Calculated properties

With LAK on r2SCAN geometries, we obtain for an O atom (neighbours Ga at 1.85 Å (which has 4 O), Ga at 1.93 Å (5 O), Zn at 2.12 Å (4 O), In at 2.25 Å (6 O); 3.6 Å from the defect) at an O vacancy (charge 0; the missing O was bonded to 2 In and 1 Ga; nearest metals In at 1.7 Å, In at 1.8 Å, Ga at 2.2 Å, Ga at 2.9 Å and In at 3.4 Å) in InGaZnO4 (amorphous, low density, 5.24 g/cm³) (remark: such values missed their lab check; a learned potential made the glass; the sign means little, as η is near 1) a C_Q (e²qQ/h) of ¹⁷O of -2.79 MHz and a quadrupole asymmetry parameter η of 0.99.

Calculations on an O atom (bonded to 1 In, 1 Ga and 1 Zn at 1.82 to 2.19 Å) in amorphous In-Ga-Zn oxide (In:Ga:Zn = 2:1:2) (defect-free, quenched sample 1) with r2SCAN with semicore states (remark: such values missed their lab check; a learned potential made the glass) yield a C_Q (e²qQ/h) of ¹⁷O of -3.55 MHz.

With LAK on r2SCAN geometries, we obtain for an O atom (bonded to 1 In and 3 Zn; 3.62 Å from the defect) at interstitial H (charge +1; as a hydroxyl; nearest metals Zn at 2.5 Å, In at 2.5 Å, In at 2.7 Å, In at 2.7 Å and In at 2.8 Å) in indium zinc oxide (amorphous, 1 In per 2 Zn) (remark: such values missed their lab check; a learned potential made the glass) a C_Q (e²qQ/h) of ¹⁷O of -4.13 MHz.

With DFT-r2SCAN, we obtain for an O atom (neighbours Zn at 1.90 Å (which has 3 O), Ga at 1.93 Å (5 O), In at 2.16 Å (4 O); 2.15 Å from the defect) at an O vacancy (charge +2; the missing O was bonded to 1 In and 3 Zn; nearest metals In at 1.6 Å, Zn at 2.5 Å, Zn at 2.5 Å, Zn at 2.7 Å and Ga at 3.0 Å) in In-Ga-Zn oxide (amorphous, 1:1:4 metal atomic ratio) (remark: such values missed their lab check; a learned potential made the glass) a C_Q (e²qQ/h) of ¹⁷O of 5.76 MHz and a quadrupole asymmetry parameter η of 0.65.

With HSE06 on r2SCAN geometries, we obtain for an O atom (bonded to 1 In, 1 Ga and 1 Zn at 1.84 to 2.10 Å) in amorphous In-Ga-Zn oxide (In:Ga:Zn = 4:2:3) (defect-free, quenched sample 1) (remark: such values missed their lab check; a learned potential made the glass) a C_Q (e²qQ/h) of ¹⁷O of 5.79 MHz.

Calculations on an O atom (bonded to 3 In and 1 Zn; 1.63 Å from the defect) at interstitial H (charge +1; as a hydroxyl; nearest metals In at 2.4 Å, In at 2.8 Å, Zn at 2.8 Å, In at 2.8 Å and In at 2.9 Å) in In-Ga-Zn oxide (amorphous, 3:1:1 metal atomic ratio) with DFT-r2SCAN (remark: such values missed their lab check; a learned potential made the glass; the sign means little, as η is near 1) yield a C_Q (e²qQ/h) of ¹⁷O of -3.09 MHz and a quadrupole asymmetry parameter η of 0.94.

With HSE06 on r2SCAN geometries, we obtain for an O atom (bonded to 3 Ga; 2.74 Å from the defect) at an O vacancy holding one H (charge +1; as H on metal; the missing O was bonded to 3 Ga; nearest metals Ga at 1.9 Å, Ga at 2.3 Å, Ga at 2.3 Å, Zn at 2.5 Å and Ga at 3.4 Å) in amorphous In-Ga-Zn oxide (In:Ga:Zn = 1:2:1) (remark: such values missed their lab check; a learned potential made the glass) a C_Q (e²qQ/h) of ¹⁷O of 5.60 MHz.

Calculations on an O atom (neighbours Ga at 1.79 Å (which has 4 O), Zn at 2.02 Å (4 O), In at 2.14 Å (5 O); H at 2.22 Å; 2.22 Å from the defect) at interstitial H (charge -1; as H on metal; nearest metals Ga at 1.5 Å, Zn at 1.7 Å, Ga at 2.9 Å, Ga at 3.3 Å and Ga at 3.4 Å) in amorphous In-Ga-Zn oxide (In:Ga:Zn = 1:4:1) with LAK on r2SCAN geometries (remark: such values missed their lab check; a learned potential made the glass; usually not the lowest form at this charge) yield a C_Q (e²qQ/h) of ¹⁷O of 5.25 MHz and a quadrupole asymmetry parameter η of 0.38.

Calculations on an O atom (bonded to 3 In and 1 Zn; 2.82 Å from the defect) at an O vacancy (charge 0; the missing O was bonded to 3 In and 1 Zn; nearest metals In at 1.8 Å, Zn at 1.8 Å, In at 2.2 Å, In at 2.9 Å and Zn at 3.7 Å) in amorphous In-Ga-Zn oxide (In:Ga:Zn = 1:1:2) with HSE06 on r2SCAN geometries (remark: such values missed their lab check; a learned potential made the glass) yield a C_Q (e²qQ/h) of ¹⁷O of 3.90 MHz.

With LAK on r2SCAN geometries, we obtain for an O atom (bonded to 1 In and 2 Zn at 1.87 to 2.11 Å) in In-Ga-Zn oxide (amorphous, 1:3:6 metal atomic ratio) (defect-free, quenched sample 2) (remark: such values missed their lab check; a learned potential made the glass) a C_Q (e²qQ/h) of ¹⁷O of 3.67 MHz.

Calculations on an O atom (bonded to 1 Ga and 2 Zn at 1.81 to 1.99 Å) in In-Ga-Zn oxide (amorphous, 1:3:2 metal atomic ratio) (defect-free, quenched sample 3) with DFT-r2SCAN (remark: such values missed their lab check; a learned potential made the glass) yield a C_Q (e²qQ/h) of ¹⁷O of 6.31 MHz and a quadrupole asymmetry parameter η of 0.31.

Calculations on an O atom (bonded to 2 In and 1 Zn; 2.59 Å from the defect) at interstitial H (charge -1; as H on metal; nearest metals Zn at 1.7 Å, In at 2.0 Å, In at 2.6 Å, Zn at 3.0 Å and Ga at 3.1 Å) in In-Ga-Zn oxide (amorphous, 5:1:6 metal atomic ratio) with HSE06 on r2SCAN geometries (remark: such values missed their lab check; a learned potential made the glass; usually not the lowest form at this charge; the sign means little, as η is near 1) yield a C_Q (e²qQ/h) of ¹⁷O of 3.20 MHz.

With DFT-r2SCAN, we obtain for an O atom (bonded to 2 In and 1 Ga; to 3 In and 1 Ga without the defect; 3.72 Å from the defect) at interstitial H (charge +1; as a hydroxyl; nearest metals In at 2.3 Å, Ga at 2.6 Å, In at 2.6 Å, In at 2.7 Å and Ga at 2.9 Å) in amorphous In-Ga-Zn oxide (In:Ga:Zn = 2:2:1) (remark: such values missed their lab check; a learned potential made the glass) a C_Q (e²qQ/h) of ¹⁷O of 5.14 MHz and a quadrupole asymmetry parameter η of 0.26.

Calculations on an O atom (bonded to 1 In and 3 Zn at 1.94 to 2.19 Å) in indium zinc oxide (amorphous, 1 In per 3 Zn) (defect-free, quenched sample 3) with HSE06 on r2SCAN geometries (remark: such values missed their lab check; a learned potential made the glass; the sign means little, as η is near 1) yield a C_Q (e²qQ/h) of ¹⁷O of 1.08 MHz.

Calculations on an O atom (bonded to 2 In and 2 Zn; 3.46 Å from the defect) at interstitial H (charge -1; as a hydroxyl; nearest metals Zn at 2.2 Å, In at 2.6 Å, Zn at 2.9 Å, In at 3.1 Å and In at 3.1 Å) in indium zinc oxide (amorphous, 2 In per 1 Zn) with DFT-r2SCAN (remark: such values missed their lab check; a learned potential made the glass; the structure isn't a minimum in HSE06; it may ionize in a larger cell; metals trap two of the electrons, and in HSE06 such forms are almost never as stable as charge +1; includes a lasting rearrangement of the glass) yield a C_Q (e²qQ/h) of ¹⁷O of -2.75 MHz and a quadrupole asymmetry parameter η of 0.62.

With DFT-r2SCAN, we obtain for an O atom (bonded to 4 In at 2.08 to 2.52 Å) in In-Ga-Zn oxide (amorphous, 4:1:1 metal atomic ratio) (defect-free, quenched sample 2) (remark: such values missed their lab check; a learned potential made the glass) a C_Q (e²qQ/h) of ¹⁷O of 3.14 MHz and a quadrupole asymmetry parameter η of 0.41.

With DFT-r2SCAN, we obtain for an O atom (bonded to 3 In and 1 Zn; 2.58 Å from the defect) at an O vacancy holding one H (charge -1; as H on metal; the missing O was bonded to 2 In and 1 Zn; nearest metals In at 1.6 Å, In at 1.8 Å, Zn at 2.3 Å, In at 3.2 Å and In at 3.3 Å) in indium zinc oxide (amorphous, 1 In per 1 Zn) (remark: such values missed their lab check; a learned potential made the glass; the structure isn't a minimum in HSE06; it may ionize in a larger cell; metals trap two of the electrons, and in HSE06 such forms are almost never as stable as charge +1) a C_Q (e²qQ/h) of ¹⁷O of -1.35 MHz and a quadrupole asymmetry parameter η of 0.69.

Calculations on an O atom (bonded to 4 Ga; to 3 Ga without the defect; 3.77 Å from the defect) at an O vacancy holding one H (charge -1; as H on metal; the missing O was bonded to 4 Ga; nearest metals Ga at 1.2 Å, Ga at 1.5 Å, Ga at 3.2 Å, Ga at 3.4 Å and Ga at 3.4 Å) in amorphous Ga2O3 with HSE06 on r2SCAN geometries (remark: such values missed their lab check; a learned potential made the glass; metals trap two of the electrons, and in HSE06 such forms are almost never as stable as charge +1) yield a C_Q (e²qQ/h) of ¹⁷O of 2.87 MHz.

Calculations on an O atom (bonded to 1 In, 1 Ga and 2 Zn; 2.75 Å from the defect) at interstitial H (charge +1; as a hydroxyl; nearest metals In at 2.3 Å, In at 2.5 Å, In at 2.6 Å, Ga at 2.6 Å and In at 3.2 Å) in amorphous In-Ga-Zn oxide (In:Ga:Zn = 5:1:3) with LAK on r2SCAN geometries (remark: such values missed their lab check; a learned potential made the glass) yield a C_Q (e²qQ/h) of ¹⁷O of 2.41 MHz.

With DFT-r2SCAN, we obtain for an O atom (bonded to 1 Ga and 2 Zn at 1.92 to 1.94 Å) in gallium zinc oxide (amorphous, 1 Ga per 2 Zn) (defect-free, quenched sample 2) (remark: such values missed their lab check; a learned potential made the glass) a C_Q (e²qQ/h) of ¹⁷O of 5.04 MHz and a quadrupole asymmetry parameter η of 0.89.

With LAK on r2SCAN geometries, we obtain for an O atom (bonded to 2 In and 2 Zn; 2.74 Å from the defect) at an O vacancy (charge +2; the missing O was bonded to 4 In and 1 Zn; nearest metals Zn at 2.2 Å, In at 2.5 Å, In at 2.6 Å, In at 2.7 Å and In at 2.8 Å) in indium zinc oxide (amorphous, 5 In per 1 Zn) (remark: such values missed their lab check; a learned potential made the glass) a C_Q (e²qQ/h) of ¹⁷O of -2.57 MHz.

With DFT-r2SCAN, we obtain for an O atom (bonded to 2 In and 1 Ga; 2.99 Å from the defect) at an O vacancy holding two H (charge 0; as two H on metals; the missing O was bonded to 2 Ga and 1 Zn; nearest metals Ga at 1.9 Å, Zn at 1.9 Å, Ga at 2.2 Å, Ga at 2.8 Å and In at 3.6 Å) in In-Ga-Zn oxide (amorphous, 2:1:1 metal atomic ratio) (remark: such values missed their lab check; a learned potential made the glass; includes a lasting rearrangement of the glass) a C_Q (e²qQ/h) of ¹⁷O of 4.86 MHz and a quadrupole asymmetry parameter η of 0.63.

Calculations on an O atom (bonded to 4 In at 2.13 to 2.24 Å) in indium gallium oxide (amorphous, 2 In per 1 Ga) (defect-free, quenched sample 1) with HSE06 on r2SCAN geometries (remark: such values missed their lab check; a learned potential made the glass) yield a C_Q (e²qQ/h) of ¹⁷O of 2.95 MHz.

With HSE06 on r2SCAN geometries, we obtain for an O atom (bonded to 2 In and 1 Ga; 3.74 Å from the defect) at interstitial H (charge -1; as H on metal; nearest metals Ga at 1.7 Å, In at 2.0 Å, Ga at 3.3 Å, In at 3.3 Å and In at 3.4 Å) in amorphous In-Ga oxide (In:Ga = 1:1) (remark: such values missed their lab check; a learned potential made the glass; usually not the lowest form at this charge) a C_Q (e²qQ/h) of ¹⁷O of 3.98 MHz.